First-principles data

Within r²SCAN, Ga₃O₆Sc (space group No. 146) is found to have a shallow-donor binding energy in the hydrogenic effective-mass approximation of 23.19 meV, an effective Bohr radius of a hydrogenic donor of 19.6 Å and a static dielectric constant for point-charge screening of 15.8.
Within HSEsol, AgInSeS (space group I212121) is found to have a computed minimum direct band gap of 1.15 eV, a calculated density of 5.45 g/cm³ and an energy relative to competing phases of 4 meV atom⁻¹.
Within r²SCAN+rVV10, NaNd2Co2Si2 (space group I4/mmm) is found to have a calculated density of 5.30 g/cm³, an energy relative to competing phases of 33 meV atom⁻¹ and an electronic DOS g(E_F) of 0.29 per eV per atom.
Within r²SCAN, InLa₃O₆ (space group No. 36) is found to have a high-frequency dielectric constant of 4.21, a lowest zone-centre optical mode frequency of 57 cm-1 and a highest zone-centre vibrational frequency including the LO shift of 610 cm-1.
Within r²SCAN, Ba₂O₇Pa₂ (space group No. 227) is found to have a modulus of elasticity in shear of 56 GPa and a Young's modulus E of 144 GPa.
Within r²SCAN+rVV10, ordered AgGa₀.₅Al₀.₅Te₂ (space group No. 82) is found to have a computed minimum direct band gap of 1.18 eV.
Within r²SCAN, Ag₃Al₂Cd (space group No. 187) is found to have a V/N of 17.2 Å³/atom.
Within HSE06+D3, BiF₈Ga (space group No. 2) is found to have a V/N of 14.3 Å³/atom.